Simulation summary

Formula, System, Method, Remark, Result
ring opening of adsorbed cyclo[CCCHCHCH] to adsorbed CCHCHCHC on Al-terminated Al3Ti(110), -, harmonic transition-state theory on rev-vdW-DF2, this method missed its lab check on barriers, log10 of the rate constant of the forward reaction in s⁻¹ at 200 °C 7.5; log10 of the rate constant of the forward reaction in s⁻¹ at 300 °C 8.5; log10 of the rate constant of the forward reaction in s⁻¹ at 400 °C 9.2; log₁₀ of the backward rate constant kb (s⁻¹) at 300 °C 11.3
reaction RuO(dmbd)* → Ru(dmbd)* + O* on Ru(10-15), "dmbd: 2,3-dimethylbutadiene", harmonic transition-state theory on r²SCAN+rVV10//rev-vdW-DF2, "the same calculation in rev-vdW-DF2 missed its lab check on barriers; the barrier may be too low, as DFT didn't follow the whole path", "log10 of the rate constant of the forward reaction in s⁻¹ at 200 °C 8.0; log10 of the rate constant of the forward reaction in s⁻¹ at 300 °C 8.9; log10 of the rate constant of the forward reaction in s⁻¹ at 400 °C 9.6; lg(k_rev/s⁻¹) at 300 °C, site-normalised, unit coverages 4.6"
SiH2F* → SiHF* + H* on Ir(111), -, harmonic transition-state theory on r²SCAN+rVV10//rev-vdW-DF2, the same calculation in rev-vdW-DF2 missed its lab check on barriers; the saddle is mainly another motion than the bond's breaking, "log10 of the rate constant of the forward reaction in s⁻¹ at 200 °C 12.1; log10 of the rate constant of the forward reaction in s⁻¹ at 300 °C 12.1; log10 of the rate constant of the forward reaction in s⁻¹ at 400 °C 12.1; lg(k_rev/s⁻¹) at 300 °C, site-normalised, unit coverages 1.3"
bond scission in adsorbed C2H6 to give 2 CH3* on the Al/Ni-terminated surface of NiAl(110), -, harmonic transition-state theory on rev-vdW-DF2, this method missed its lab check on barriers; the surface itself rearranges, "log10 of the rate constant of the forward reaction in s⁻¹ at 200 °C -18.0; log10 of the rate constant of the forward reaction in s⁻¹ at 300 °C -12.9; log10 of the rate constant of the forward reaction in s⁻¹ at 400 °C -9.3; lg(k_rev/s⁻¹) at 300 °C, site-normalised, unit coverages -3.1; reactive sticking coefficient at 300 °C (log10) -25.2"
"BCl* + * → B* + Cl* on Mo(321), with * a surface site", -, harmonic transition-state theory on r²SCAN+rVV10//rev-vdW-DF2, the same calculation in rev-vdW-DF2 missed its lab check on barriers, "log10 of the rate constant of the forward reaction in s⁻¹ at 200 °C 12.4; log10 of the rate constant of the forward reaction in s⁻¹ at 300 °C 12.4; log10 of the rate constant of the forward reaction in s⁻¹ at 400 °C 12.4; lg(k_rev/s⁻¹) at 300 °C, site-normalised, unit coverages 4.9"
"loss of one H atom from adsorbed CHNH2 to the Co/Si-terminated CoSi(100) surface, leaving CNH2* and H*", -, harmonic transition-state theory on r²SCAN+rVV10//rev-vdW-DF2, the same calculation in rev-vdW-DF2 missed its lab check on barriers; the slab's lower magnetic state isn't used, "log10 of the rate constant of the forward reaction in s⁻¹ at 200 °C 4.6; log10 of the rate constant of the forward reaction in s⁻¹ at 300 °C 6.2; log10 of the rate constant of the forward reaction in s⁻¹ at 400 °C 7.4; lg(k_rev/s⁻¹) at 300 °C, site-normalised, unit coverages 11.3"
the reaction H2* + Cl* → HCl* + H* on Si-terminated C54-TiSi2(111), -, harmonic transition-state theory on RPBE//rev-vdW-DF2, DFT didn't follow the whole path, "lg(kf/s⁻¹) at 200 °C, site-normalised, unit coverages 0.3; lg(kf/s⁻¹) at 300 °C, site-normalised, unit coverages 1.9; lg(kf/s⁻¹) at 400 °C, site-normalised, unit coverages 3.0; lg(k_rev/s⁻¹) at 300 °C, site-normalised, unit coverages 9.1"
reaction RhO(Cp)* → Rh(Cp)* + O* on Rh(111), -, harmonic transition-state theory on optB88-vdW//rev-vdW-DF2, the same calculation in rev-vdW-DF2 missed its lab check on barriers, "log10 of the rate constant of the forward reaction in s⁻¹ at 200 °C 11.5; log10 of the rate constant of the forward reaction in s⁻¹ at 300 °C 11.8; log10 of the rate constant of the forward reaction in s⁻¹ at 400 °C 12.0; lg(k_rev/s⁻¹) at 300 °C, site-normalised, unit coverages 9.1"
reaction CoCp(CO)* → Co(Cp)* + CO* on Co/Si-terminated CoSi2(110), -, harmonic transition-state theory on r²SCAN+rVV10//rev-vdW-DF2, the same calculation in rev-vdW-DF2 missed its lab check on barriers, "log10 of the rate constant of the forward reaction in s⁻¹ at 200 °C 4.6; log10 of the rate constant of the forward reaction in s⁻¹ at 300 °C 6.0; log10 of the rate constant of the forward reaction in s⁻¹ at 400 °C 7.0; lg(k_rev/s⁻¹) at 300 °C, site-normalised, unit coverages 1.7"
process Ti(NH)I4(a) → Ti(HI)NI3(a) at the N/Ti-terminated TiN(100) surface, -, harmonic transition-state theory on r²SCAN+rVV10//rev-vdW-DF2, "the same calculation in rev-vdW-DF2 missed its lab check on barriers; a much lower path may exist; only an estimate, as no saddle converged", log10 of the rate constant of the forward reaction in s⁻¹ at 200 °C -31.0; log10 of the rate constant of the forward reaction in s⁻¹ at 300 °C -23.3; log10 of the rate constant of the forward reaction in s⁻¹ at 400 °C -17.8; log₁₀ of the backward rate constant kb (s⁻¹) at 300 °C -12.9
the reaction Ru(CO)* → Ru* + CO* on Al-terminated RuAl(100), -, harmonic transition-state theory on rev-vdW-DF2, this method missed its lab check on barriers, "log10 of the rate constant of the forward reaction in s⁻¹ at 200 °C -8.1; log10 of the rate constant of the forward reaction in s⁻¹ at 300 °C -4.7; log10 of the rate constant of the forward reaction in s⁻¹ at 400 °C -2.2; lg(k_rev/s⁻¹) at 300 °C, site-normalised, unit coverages 7.5"
CH3N* → CH2N* + H* on Cu(111), -, harmonic transition-state theory on r²SCAN+rVV10//rev-vdW-DF2, the same calculation in rev-vdW-DF2 missed its lab check on barriers, "log10 of the rate constant of the forward reaction in s⁻¹ at 200 °C 3.7; log10 of the rate constant of the forward reaction in s⁻¹ at 300 °C 5.3; log10 of the rate constant of the forward reaction in s⁻¹ at 400 °C 6.5; lg(k_rev/s⁻¹) at 300 °C, site-normalised, unit coverages 5.6"
reaction of Pt(CH3)* with H* to form Pt* and CH4* on Si-terminated PtSi(011) (cell with b < a < c), -, harmonic transition-state theory on optB88-vdW//rev-vdW-DF2, "the same calculation in rev-vdW-DF2 missed its lab check on barriers; the saddle is only one stage's, and another may be higher; DFT didn't follow the whole path", "lg(kf/s⁻¹) at 200 °C, site-normalised, unit coverages 3.9; lg(kf/s⁻¹) at 300 °C, site-normalised, unit coverages 5.6; lg(kf/s⁻¹) at 400 °C, site-normalised, unit coverages 6.8; lg(k_rev/s⁻¹) at 300 °C, site-normalised, unit coverages 8.8"
scission of CH3CH2CH* into CH3CH2C* and H* on γ-TiAl(110) terminated by Al, -, harmonic transition-state theory on rev-vdW-DF2, this method missed its lab check on barriers, "log10 of the rate constant of the forward reaction in s⁻¹ at 200 °C 9.9; log10 of the rate constant of the forward reaction in s⁻¹ at 300 °C 10.5; log10 of the rate constant of the forward reaction in s⁻¹ at 400 °C 11.0; lg(k_rev/s⁻¹) at 300 °C, site-normalised, unit coverages 6.0"
H loss from adsorbed CH3NCH2 to give CH3NCH* and H* on β-Mo2N(001) with Mo/N termination, -, harmonic transition-state theory on RPBE//rev-vdW-DF2, -, "log10 of the rate constant of the forward reaction in s⁻¹ at 200 °C 9.9; log10 of the rate constant of the forward reaction in s⁻¹ at 300 °C 10.5; log10 of the rate constant of the forward reaction in s⁻¹ at 400 °C 10.9; lg(k_rev/s⁻¹) at 300 °C, site-normalised, unit coverages 8.9; reactive sticking coefficient at 300 °C (log10) 0.0"
reaction cyclo[CH2CH2CH2CH2CH2CH2]* → cyclo[CH2CH2CH2CH2CH2CH]* + H* on Si-terminated hexagonal MoSi2(10-11), -, harmonic transition-state theory on RPBE//rev-vdW-DF2, "the reactant is unbound in this method, so this means little", log10 of the rate constant of the forward reaction in s⁻¹ at 200 °C -5.8; log10 of the rate constant of the forward reaction in s⁻¹ at 300 °C -2.7; log10 of the rate constant of the forward reaction in s⁻¹ at 400 °C -0.5
reaction NiCp(NO)* → Ni(cyclo[CCHCHCHCH])(NO)* + H* on Ni(111), -, harmonic transition-state theory on r²SCAN+rVV10//rev-vdW-DF2, the same calculation in rev-vdW-DF2 missed its lab check on barriers, log10 of the rate constant of the forward reaction in s⁻¹ at 200 °C 5.3; log10 of the rate constant of the forward reaction in s⁻¹ at 300 °C 6.6; log10 of the rate constant of the forward reaction in s⁻¹ at 400 °C 7.6; reactive sticking coefficient at 300 °C (log10) 0.0
SiH2CH2CHCH2* → SiHCH2CHCH2* + H* on the Si-terminated NiSi2(111) surface, -, harmonic transition-state theory on RPBE//rev-vdW-DF2, the saddle is mainly another motion than the bond's breaking, "log10 of the rate constant of the forward reaction in s⁻¹ at 200 °C 5.7; log10 of the rate constant of the forward reaction in s⁻¹ at 300 °C 6.9; log10 of the rate constant of the forward reaction in s⁻¹ at 400 °C 7.8; lg(k_rev/s⁻¹) at 300 °C, site-normalised, unit coverages 5.3"
the reaction MoCl4* + SiH3* → MoCl3* + SiH3Cl* on Si-terminated Mo3Si(110), -, harmonic transition-state theory on RPBE//rev-vdW-DF2, -, "lg(kf/s⁻¹) at 200 °C, site-normalised, unit coverages 5.9; lg(kf/s⁻¹) at 300 °C, site-normalised, unit coverages 7.1; lg(kf/s⁻¹) at 400 °C, site-normalised, unit coverages 7.9; lg(k_rev/s⁻¹) at 300 °C, site-normalised, unit coverages 1.1"
reaction NbCl2* + H* → NbCl* + HCl* on Si-terminated NbSi2(10-12), -, harmonic transition-state theory on r²SCAN+rVV10//rev-vdW-DF2, the same calculation in rev-vdW-DF2 missed its lab check on barriers; the surface itself rearranges, "lg(kf/s⁻¹) at 200 °C, site-normalised, unit coverages -3.0; lg(kf/s⁻¹) at 300 °C, site-normalised, unit coverages 0.1; lg(kf/s⁻¹) at 400 °C, site-normalised, unit coverages 2.2"
the reaction SiHOC(CH3)(CHC(CH3)(O))* → SiOC(CH3)(CHC(CH3)(O))* + H* on Co(0001), -, harmonic transition-state theory on RPBE//rev-vdW-DF2, -, "log10 of the rate constant of the forward reaction in s⁻¹ at 200 °C 7.1; log10 of the rate constant of the forward reaction in s⁻¹ at 300 °C 8.2; log10 of the rate constant of the forward reaction in s⁻¹ at 400 °C 8.9; lg(k_rev/s⁻¹) at 300 °C, site-normalised, unit coverages 6.0"
reaction Ru(tmm)* → Ru(CH2C(CH)CH2)* + H* on Ru/Si-terminated CsCl-type RuSi(110), tmm: trimethylenemethane, harmonic transition-state theory on RPBE//rev-vdW-DF2, -, "log10 of the rate constant of the forward reaction in s⁻¹ at 200 °C 0.8; log10 of the rate constant of the forward reaction in s⁻¹ at 300 °C 2.9; log10 of the rate constant of the forward reaction in s⁻¹ at 400 °C 4.4; lg(k_rev/s⁻¹) at 300 °C, site-normalised, unit coverages 5.2"